Simulation summary

At the BLYP+D3 level, Zn₃In₃AsP₂Te₃ [Cm, No. 8] (remark: doubtful: it includes the strain energy of another functional's geometry) shows an alloy formation enthalpy from the R3m parent compounds ZnInAsTe and ZnInPTe of -0.492 meV per atom.